Computed values

Q: What does PBEsol give for NiTe2 (space group P-3m1, #164) (at the lattice parameters of PdTe2) (remark: doubtful)?
A: The Drude plasma energy (mean over directions) is 4.813 eV, the Drude plasma energy (in the basal plane) is 4.986 eV, the resistivity times mean free path, ρλ (mean over directions) is 13.97 10⁻¹⁶ Ω m² and the resistivity times mean free path, ρλ (in the basal plane) is 13.21 10⁻¹⁶ Ω m².

Q: What does WC give for TaW2CN2 (space group P3m1, #156)?
A: The density of states within about 0.2 eV of the Fermi level is 0.311 states/eV per atom.

Q: What does PBE give for B2 CoFe?
A: The energy of formation is -0.06 eV per atom.

Q: What does r2SCAN+rVV10 give for WMo3S7Se (space group P3m1) (+2% biaxial strain in the (0001) plane, other dimensions held)?
A: The computed smallest direct gap is 0.971 eV.